Zn diffusion along the Σ5 (310)[001] symmetric tilt grain boundary in bcc Mo
functional: RPBE
remark: the same calculation in r2SCAN missed its lab check
migration energy of the Zn interstitial or interstitialcy along [001]: 1.10 eV
migration energy of the Zn interstitial or interstitialcy along [13̄0]: 1.10 eV